DFT results

| formula | symmetry | system | lab value | theory | remark | surface energy σ [J/m²] |
|---|---|---|---|---|---|---|
| (110)-oriented GdCrO4 surface | I4_1/amd | 5.1 Å thick film | - | HSE06 | doubtful: it includes the strain energy of another functional's geometry | 0.61 |
| (010)-oriented Sc2IrCoGa4 surface | Amm2 | 8.1 Å thick film | - | BLYP | doubtful: it includes the strain energy of another functional's geometry | 1.15 |
| Mg3Si2 | P43212 | (100) surface, 10.4 Å film | - | MS-PBEl | doubtful: it includes the strain energy of another functional's geometry | 0.70 |
| Sn2Ge3SeTe4 | Imm2 | (100) surface, 6.3 Å film | - | r2SCAN | - | 0.45 |
| (11-20)-oriented Au2AgInSb surface | P3m1 | 8.6 Å thick film | - | MACE-MPA-0 (machine-learned potential) | - | 0.44 |
| (110)-oriented PtPdCu2 surface | Fm-3m | 6.3 Å thick film | - | EAM (force field) | - | 1.87 |
| (100)-oriented Sr2CuCrO3S surface | P4/nmm | 7.7 Å thick film | - | PET-OMat-S (machine-learned potential) | - | 0.77 |
| (100)-oriented Pd5Zn2Si surface | Pbam | 8.1 Å thick film | - | HSE12s | doubtful: it includes the strain energy of another functional's geometry | 1.33 |
| (110)-oriented LaY3In2 surface | Pmc2_1 | 4.7 Å thick film | - | BEEF-vdW | doubtful: it includes the strain energy of another functional's geometry | 1.06 |
| (100)-oriented CaPt2Ga2 surface | P4/nmm | 8.2 Å thick film | - | PBEsol | - | 1.22 |
| (110)-oriented Fe5PtPd3Ni surface | P4mm | 7.5 Å thick film | - | r2SCAN+rVV10 | doubtful: it includes the strain energy of another functional's geometry | 2.36 |
| (010)-oriented InAlSe2 surface | Cc | 4.3 Å thick film | - | r2SCAN | doubtful: it includes the strain energy of another functional's geometry | 0.35 |
| Ga5P2Sb3 | R3m | (11-20) surface, 4.1 Å film | - | r2SCAN | - | 0.44 |
| ZrO2 | Pca21 | (110) surface, 7.3 Å film | ZrO2 (monoclinic, P21/c): mean surface energy 3.4 J/m² (surface enthalpy, anhydrous surface, averaged over facets, calorimetry on nanoparticles) | rigid-ion Morse (force field) | - | 2.47 |
| VIr3 | Pm-3m | (311) surface, 6.9 Å film | - | r2SCAN | - | 3.43 |
| (100)-oriented CaNi2Ga2 surface | I4/mmm | 8.1 Å thick film | - | MACE-MPA-0 (machine-learned potential) | - | 0.98 |
| (11-20)-oriented Ta2NbWC2 surface | P3m1 | 4.6 Å thick film | - | r2SCAN+SOC | doubtful: it includes the strain energy of another functional's geometry | 3.48 |
| (110)-oriented ScPdIn2 surface | C2/m | 9.0 Å thick film | - | r2SCAN+D3(BJ) | doubtful: it includes the strain energy of another functional's geometry | 1.32 |
| (110)-oriented TaRu3Al2 surface | P4/mmm | 4.3 Å thick film | - | mBEEF | doubtful: it includes the strain energy of another functional's geometry | 2.68 |
| (0001)-oriented Cu3Si2 surface | R-3m | 9.8 Å thick film | - | N12 | doubtful: it includes the strain energy of another functional's geometry | 1.66 |
| MgPb2Sn2S5 | R3m | (11-20) surface, 8.0 Å film | - | MACE-MPA-0 (machine-learned potential) | - | 0.14 |
| (001)-oriented MgNi4As2 surface | P4_2/mnm | 3.7 Å thick film | - | PBEsol | - | 1.53 |
| HfGe2 | Cmcm | (110) surface, 14.7 Å film | - | rVV10 | doubtful: it includes the strain energy of another functional's geometry | 1.56 |
| (110)-oriented Ta2AuAl surface | P4mm | 10.1 Å thick film | - | WC | doubtful: it includes the strain energy of another functional's geometry | 2.20 |
| (100)-oriented Ag8Ge surface | I4/mmm | 4.3 Å thick film | - | PBEsol | - | 1.18 |
| (010)-oriented Sr2AlGeP surface | P2_1/m | 8.5 Å thick film | - | LDA | doubtful: it includes the strain energy of another functional's geometry | 0.79 |
| (110)-oriented WMoPt4 surface | P4/mmm | 5.8 Å thick film | - | HISS+SOC | doubtful: it includes the strain energy of another functional's geometry | 2.92 |
| YNb2Ru3 | P4/mmm | (110) surface, 4.4 Å film | - | HSE06 | doubtful: it includes the strain energy of another functional's geometry | 1.96 |
| (001)-oriented CaPdIn2 surface | Cmcm | 7.7 Å thick film | - | vdW-DF3-opt1 | doubtful: it includes the strain energy of another functional's geometry | 1.16 |
| (001)-oriented YZr4N4 surface | I4/m | 6.8 Å thick film | - | mBEEF | doubtful: it includes the strain energy of another functional's geometry | 1.29 |
| Ni2Cu | I41/amd | (101) surface, 10.3 Å film | - | r2SCAN | - | 2.34 |
| (010)-oriented Ru3CuAl8 surface | Immm | 12.5 Å thick film | - | r2SCAN+SOC | doubtful: it includes the strain energy of another functional's geometry | 1.68 |